Calculated properties

zinc blende AlN with Ca on 16.7% of the cation sites and Hf on 16.7% of the cation sites, stress-free, one quasi-random Al32Ca8Hf8N48 cell | r2SCAN+rVV10 (remark: not checked against measurements) | energy difference from the wurtzite phase, E − E_wurtzite 74.1 meV per formula unit
rocksalt Al0.67Sc0.33N co-doped with 4.17% Ti on the cation sublattice and 4.17% C on the anion sublattice, zero pressure, one Al30Sc16Ti2C2N46 SQS | r2SCAN+rVV10 (remark: this method missed its lab check) | energy difference from the wurtzite phase, E − E_wurtzite 92.7 meV per formula unit
B-doped rocksalt Al0.75Sc0.25N with 12.5% of the cation sites substituted, zero pressure, one Al30Sc12B6N48 SQS | LDA (remark: the same calculation in r2SCAN+rVV10 missed its lab check) | energy difference from the wurtzite phase, E − E_wurtzite 82.0 meV per formula unit
planar-constrained hexagonal h-AlN with 20.8% of the cations replaced by B, zero pressure, one Al38B10N48 SQS | HSE06 on r2SCAN+rVV10 geometries (remark: not checked against measurements) | energy difference from the wurtzite phase, E − E_wurtzite 320.6 meV per formula unit